Computed values

According to transition-state theory on rev-vdW-DF2//r2SCAN+rVV10, dicarbonyl(cyclopentadienyl)(ethyl)ruthenium adsorbed on TiN(111) + 1 ML O (next-layer N sites) + 1/3 ML H (on O) (10 Pa gas pressure, 0.93 nm² cell) (remark: not checked against measurements) has a log10 of the equilibrium fractional coverage of the molecular (non-dissociated) precursor state at 250 °C, ignoring its reactions of -7.5.

According to RPBE, Ru-site Ta in AlRu (#221) (remark: not checked against measurements) has a relative formation energy of Ta (most stable site = 0) under extreme Ru-rich conditions, at which a native defect forms at no energy cost of 3.03 eV, a relative formation energy of Ta (most stable site = 0) under extreme Al-rich conditions, at which a native defect forms at no energy cost of 0.95 eV and an E$_{f}$ − E$_{f}$,min for Ta sites at mid-range chemical potentials of 1.99 eV.

At the r2SCAN+rVV10 level, the reaction Hf-O + H2O → Hf-OH + H-O of one molecule with one Hf-O bond in HfSiO$_{4}$ (amorphous) (single reaction site picked for a low TS: breaking bond 2.1 Å, first shell of attacked Hf 5 O, first shell of leaving O 3 Hf, angles to the bond at leaving atom 97° and 108°) (remark: not checked against measurements; a learned potential made the glass; the search is unsure in glasses with a metal) shows a pre-reactive complex energy relative to the separated reactants (free molecule and empty glass) of -1.27 eV.

According to RPBE on rescaled r2SCAN geometries, a freestanding 1.25 nm (001) film of TiSi (#62) (film of 20 atomic layers at 300 K, two Si/Ti surface layers, each 1.13 Å from the adjacent Si/Ti layer as cleaved, current flow parallel to [010]) (remark: not checked against measurements) has a ballistic conductance per unit width at E − E$_{F}$ = -0.2 eV of 6.29 G₀/nm, a ballistic conductance per unit width at E − E$_{F}$ = -0.1 eV of 5.96 G₀/nm, a ballistic conductance per unit width at E − E$_{F}$ = +0.1 eV of 5.04 G₀/nm and a ballistic conductance per unit width at E − E$_{F}$ = +0.2 eV of 4.76 G₀/nm.

According to r2SCAN+rVV10, the etch step SF6(g) → F (on 1 Pd) + F (on 3 Pd) + SF4 (on 1 Pd), where the SF4 is held only through its F, with no bond from its S to the surface (SF6 breaking its S-F bond) on bare Pd(111) (1.05 nm² cell) (remark: not checked against measurements; r2SCAN+rVV10's magnetism here may be an artefact) has an E(TS) − E(adsorbed state) of 0.76 eV, an energy of the transition state relative to the isolated reactants of 0.43 eV, an E$_{b}$,rev of 1.30 eV and an overall activation barrier (maximum energy increase from any state to a subsequent one) of 0.76 eV.

At the r2SCAN on r2SCAN+rVV10 geometries level, a surface O atom (bonded to Si, and to Si of the adsorbate; 0.4 Å below the adsorbate-free surface's top heavy atom) beside the adsorbed product of the step Si-O-H* + HfCl4 → Si-O-HfCl3* + HCl (earlier: SiCl4 binds at O-H and loses Cl as HCl, then H2O replaces the grafted group's Cl with OH, releasing HCl (three times)) on low-cristobalite SiO$_{2}$ (101) facet terminated by single silanols at 4.9/nm² (0.61 nm⁻² coverage) (remark: the product may have lower forms) shows a Bader charge on O in the ground state of -1.63 e and a Bader charge on core-ionised O, counting the hole's positive charge of -0.90 e.

According to ωB97M-V without VV10//ωB97X-D3(BJ), gaseous Ir(N2) (name: (dinitrogen)iridium) has a permanent electric dipole moment of 1.78 D.

According to r2SCAN-D4/SMD//B3LYP-D4, the aqueous cleavage of the Si-O bond of SiF2-O in the ring SiF2O(SiH2O)4 (a cluster model of SiO2) by HF (3 additional explicit H₂O, etchant at 1 mol L⁻¹, associative reaction path) (remark: this method missed its lab check; the change with temperature is unreliable) has a log₁₀(k$_{TST}$/s⁻¹) per bond (80 °C, [etchant] = 1 M) of 5.1.